DFT results

Formula  Space group  Case  Theory  Remark  Isotropic ³¹P hyperfine coupling constant [MHz]  Axial hyperfine parameter b of phosphorus-31 (with A∥ = a + 2b) [MHz]
cubic InP  F-43m  pair made of a P vacancy and substitutional Se on the P site, charge +1, spin 1/2, about C1 symmetry, nucleus: P with 4 In at 2.54 to 2.57 Å, 6.46 Å from the atom with the most spin  r2SCAN on HSE06 geometries  this charge is never the stable one; the isotropic part lacks core polarization  147  18.8
cubic GaP  -  pair made of interstitial H and a Ga vacancy, charge -1, spin 1/2, about Cs symmetry, nucleus: P with 3 Ga at 2.35 to 2.36 Å, with the most spin  PBEsol on HSE06 geometries  the isotropic part lacks core polarization; in a test radical the isotropic part was over 25% off the all-electron value  291  144